Calculated properties

When WFe5Al4 (P4/mmm, No. 123) is calculated with BEEF-vdW, the D(E) averaged from about 0.2 eV below to about 0.2 eV above EF is 0.938 states/eV per atom, the spin polarization near EF is -57.09 % and the maximum local spin moment is 0.810 μ_B. When the Sr3Cu2In4(110) surface (C2/m, No. 12) (4.3 Å film) is calculated with AM05 (remark: doubtful: it includes the strain energy of another functional's geometry), the surface energy γ is 0.8 J/m^2. When Zr2TiNbN4 (P4mm, No. 99) is calculated with MACE-MPA-0 (machine-learned potential), the G_VRH is 108.1 GPa, the Young's modulus (Voigt–Reuss–Hill average) is 285.3 GPa, the c11 is 424.9 GPa, the c12 is 243.9 GPa, the c13 is 149.8 GPa and the c33 is 445.5 GPa. When Bi4SeS (P-3m1, No. 164) is calculated with DFT-PBEsol, the D(E) averaged from about 0.4 eV below to about 0.4 eV above EF is 0.452 states/eV per atom. We ran DFT (LDA) on the V_Sn^{0} defect in Ni9Sn2Sb (I4/mmm, No. 139) (48-atom cell) and found that its D(E) averaged from about 0.4 eV below to about 0.4 eV above EF is 1.015 states/eV per atom. We ran MACE-MPA-0 (machine-learned potential) on WMnFeAl (F-43m) and found that its G_VRH is 86.79 GPa, its Young's modulus (Voigt–Reuss–Hill average) is 229.8 GPa, its c11 is 300.2 GPa, its c12 is 176.6 GPa, its c44 is 109.0 GPa and its νH is 0.324. When the (110) surface of Sc2O (I41/amd) (10.8 Å film) is calculated with MACE-MPA-0 (machine-learned potential), the surface energy γ is 1.5 J/m^2. We ran TM on the V_Y^{0} defect (12-fold site) in Y4O (Pm-3m, No. 221) (35-atom cell, Y-rich) (remark: doubtful: it includes the strain energy of another functional's geometry) and found that its E_f is 1.6 eV.